When mode I cleavage on (10-10) in Co (space group P6_3/mmc, No. 194) (bulk interplanar distance at the cut d = 1.42 Å) is calculated with r²SCAN+rVV10 on rescaled PBEsol geometries (remark: not checked against measurements), the relaxed work of separation (both faces together, in the 1×1 cell) is 5.42 J/m², the rigid work of separation (both faces together, unrelaxed) is 5.50 J/m² and the peak traction (in rigid separation, estimated at PBEsol's peak opening) is 34.1 GPa.